Simulation summary

We ran r²SCAN on the complex formed by a C atom occupying an O lattice site and a F atom occupying an O lattice site in monoclinic hafnia (charge +2, at a 3-fold site of O, C1 symmetry, local vibrational mode: the only one, mainly a stretch of O-C) (remark: its lab check passed, but had no case like this) and found that its harmonic vibrational frequency is 904 cm-1, its harmonic frequency with ¹³C substituted for ¹²C at the defect C atom is 880 cm-1 and its ω$_{harm}$ (¹⁶O→¹⁸O, one O at 1.46 Å from defect C) is 892 cm-1.
When one silver atom on an unsupported hexagonal BN monolayer with a 21.8° tilt boundary of five- and seven-membered rings, with B-B bonds is calculated with HSE06+rVV10 on r2SCAN+rVV10 geometries (remark: the same calculation in r2SCAN+rVV10 missed its lab check), the −ΔE$_{ads}$ at the most stable site, relative to the free atom is 0.52 eV, the energy at the penetration transition state, referenced to the free atom is 5.33 eV, the energy of the lowest-energy site referenced to the adatom on the pristine sheet is -0.34 eV and the energy change from an adatom on the pristine sheet to the transition state for crossing the sheet is 5.51 eV.